compound	case	functional	remark	result
α-cristobalite SiO2(101) with 4.9 single Si-OH groups per nm²	reaction O-H* + ZrCl4 → O-ZrCl3* + HCl (first ligand exchange), 1.63 nm² cell	HSE06-D3(BJ)//r²SCAN+rVV10	not checked against measurements	adsorption energy before reaction (negative if bound) -1.22 eV; reaction energy (from the separated reactants to the separated products) -0.50 eV; reaction energy (from the separated reactants to the separated products, at the best site found) -0.72 eV; reaction energy (from the separated reactants to the adsorbed products, before desorption) -0.68 eV; desorption energy of the gaseous product 0.17 eV
F-terminated Si(111) with one F per top-layer Si atom	etch step (*Si)3Si• + CH3F(g) → (*Si)3SiF + CH3(g) (the dangling bond taking F from CH3F), 1.15 nm² cell	HSE06-D3(BJ)//r²SCAN+rVV10 with a ωB97M-V cluster correction	not checked against measurements	adsorption energy before reaction (negative if bound) -0.25 eV; reaction energy (from the separated reactants to the separated products) -0.85 eV; reaction energy (from the separated reactants to the adsorbed products, before desorption) -0.95 eV; desorption energy of the gaseous product 0.10 eV
Si0.5Ge0.5(100) (2×1) reconstruction with one Cl on each atom of the dimers	etch step (*Ge)GeCl3 + Cl(g) → *Ge• + GeCl4(g) (Cl• breaking the last Ge-Ge back bond; once the site has reacted with 2 Cl2), at a site where one Ge atom starts bonded to Cl at 2.17, Cl at 2.17, Cl at 2.18, Ge at 2.57 Å, 1.22 nm² cell	HSE06-D3(BJ)//r²SCAN+rVV10 with a ωB97M-V cluster correction	not checked against measurements; includes the strain of a crowded layer; one random arrangement of the alloy; without the halogen atom's spin-orbit coupling	adsorption energy before reaction (negative if bound) -0.21 eV
Ge(100)-2×1 covered by OH and H (one each per dimer), same-side OH arrangement along the dimer row	reaction O-H* + AlCl3 → O-AlCl2* + HCl (first ligand exchange), 1.28 nm² cell	r²SCAN+rVV10	not checked against measurements	adsorption energy before reaction (negative if bound) -2.37 eV; reaction energy (from the separated reactants to the separated products) -1.25 eV; reaction energy (from the separated reactants to the adsorbed products, before desorption) -1.51 eV; desorption energy of the gaseous product 0.26 eV